First-principles data

Within DFT (r2SCAN), a neutral vacancy on the Cu sublattice in monoclinic Ag5Cu2 (C2/m, No. 12) (35-atom cell, Cu-rich) is found to have an E_f of 0.45 eV.
A neutral Ca vacancy in Ca3Ag3As2Sb (P31m) (27-atom cell, from the pure elements) was studied in DFT (r2SCAN), where its E_f equals 3.49 eV.
Within vdW-DF3-opt2, a neutral H vacancy in ScHCl (R-3m) (24-atom cell, from the pure elements) (remark: doubtful: it includes the strain energy of another functional's geometry) is found to have an E_f of 1.10 eV.
A neutral Se vacancy (site 6 of 7) in Ti2Pt2Se7Te (Pm) (24-atom cell, from the pure elements) was studied in MACE-MPA-0 (machine-learned potential) (remark: doubtful: it includes the strain energy of another functional's geometry), where its E_f equals 1.57 eV.